{"formula": "an SnS-type monolayer of GeS", "case": "at -4% biaxial strain, uniform polarization reversal at fixed lattice, s is the path length over all atoms", "xc": "r2SCAN+rVV10", "remark": "not checked against measurements", "armchair-direction polar displacement of the metals at reaction coordinate s = 0.18 Å [Å]": 0.49, "armchair-direction polar displacement of the metals at reaction coordinate s = 0.37 Å [Å]": 0.35, "armchair-direction polar displacement of the metals at reaction coordinate s = 0.56 Å [Å]": 0.21, "armchair-direction polar displacement of the metals at reaction coordinate s = 0.83 Å [Å]": 0.04, "armchair-direction polar displacement of the metals at reaction coordinate s = 1.25 Å [Å]": 0.00}